First-principles data

With r2SCAN on r2SCAN+rVV10 geometries, we obtain for a free-standing (101) film of 6 cation layers cut from anatase (I41/amd) TiO2 (2×1 cell, bare, doped with 2 Dy for Ti and 1 O vacancy per 39 Å² cell, dopants in the second cation layer) (remark: the same calculation in r2SCAN+rVV10 missed its lab check) a segregation energy from the film's middle (negative if favorable) of -0.198 eV per Dy. Calculations on a free-standing HfO2 slab (parent phase: polar orthorhombic Pca21, orientation: (100), cation layers: 6) (polar axis: c, supercell: 1×2 (51 Å²), surfaces: bare, defects per supercell: 2 Dy_Hf + 1 V_O, dopant position: outermost cation layer) with PBEsol on r2SCAN+rVV10 geometries (remark: the same calculation in r2SCAN+rVV10 missed its lab check; the doped film is only metastable; the doped film is only metastable with the dopants in the middle; includes a rearrangement of a face with the dopants in the middle) yield a segregation energy from the film's middle (negative if favorable) of -0.548 eV per Dy.